Simulation summary

Q: What does GGA-PBEsol give for In3GaAsSb3 in Pmm2 ([010] axis strained uniaxially by +0.8%)?
A: The distance from Sb to its farthest first-shell neighbor is 2.801 Å and the average lateral strain is -0.264 %.

Q: What does GGA-PBEsol give for Mg2CdZnS4 in P3m1 (fixed Mg2CdZnSe4 cell)?
A: The reciprocal of the direction-averaged inverse hole effective mass is 0.527 mₑ, the Hill-averaged shear modulus G_H is 21.21 GPa, the Young's modulus E in the Hill approximation is 52.01 GPa, the elastic stiffness constant C11 is 60.61 GPa and the elastic stiffness constant C12 is 19.71 GPa.

Task: estimate the MACE-MPA-0+D3(BJ) (machine-learned potential) result for Sr2InSbO6 in P4/mmm.
Answer: Hill-averaged shear modulus G_H 66.75 GPa, Young's modulus E in the Hill approximation 170.0 GPa, elastic stiffness constant C11 269.6 GPa, elastic stiffness constant C12 64.41 GPa, elastic stiffness constant C13 56.70 GPa and elastic stiffness constant C33 234.3 GPa

Task: estimate the PBE+D3(BJ) result for HfSSe in P3m1.
Answer: bulk modulus 38 GPa

Q: What does r²SCAN give for PbTaO3 in Pm-3m (external pressure of 20 GPa)?
A: The volume is 12 Å3/atom.

Task: estimate the GGA-PBEsol result for t-ZrO2 (remark: doubtful).
Answer: v_t (polycrystal) 3.478 km/s and elastic Debye temperature θ_D 520.5 K
When ZrO2 (phase not stated) is measured, the transverse speed of sound is 3660 m/s (ceramic, sample density 5.70 g/cm3).

Task: estimate the GGA-PBEsol result for CsSnClI2 in Pmmm.
Answer: volume 41 Å3/atom

Q: What does GGA-PBEsol give for antifluorite K2O ([111] axis strained uniaxially by -1.6%)?
A: The lowest optical-branch frequency at the BZ center (negative for an imaginary mode) is 156.5 cm⁻¹, the direction-averaged optical dielectric constant is 3.204, the n_avg (long-wavelength limit, mean over directions) is 1.790 and the linear birefringence (e-ray index minus o-ray index) is 0.006.

Task: estimate the GGA-PBEsol result for Ba2HfPbO6 in P4/mmm ((001) biaxial strain, ε = +0.75%).
Answer: volume 15 Å3/atom

Task: estimate the PBE+D3(BJ) result for CaLuNH2 in P-6m2 (remark: doubtful).
Answer: ΔH_f -0.4 eV per atom

Task: estimate the PET-OMat-S+D3(BJ) (machine-learned potential) result for Ge3Si3N8 in P-6 ((0001) biaxial strain, ε = -0.75%).
Answer: volume 11 Å3/atom

Q: What does GGA-PBE give for InGa2B3N6 in P3m1 (at 4.5 GPa)?
A: The reciprocal of the direction-averaged inverse hole effective mass is 1.011 mₑ.

Q: What does GGA-PBEsol give for La2ScAlO6 in I4/m?
A: The ΔH_f is -3.5 eV per atom.

Q: What does GGA-PBEsol give for wurtzite AlSb ((11-20) biaxial strain, ε = -2.4%)?
A: The computed bandgap is 0.6 eV.
Experiment gives unstrained AlSb (cubic, F-43m) a band gap of 1.62 eV (298 K).

Q: What does GGA-PBEsol give for MgPbSn2O6 in R3 (remark: doubtful: it includes the strain energy of another functional's geometry)?
A: The ΔH_f is -1.8 eV per atom.

Q: What does rigid-ion Morse (force field) give for MgZnO2 in R3m ((0001) biaxial strain, ε = -0.8%)?
A: The strain energy is 1.127 meV/atom and the average in-plane stress (tensile positive) is -1.917 GPa.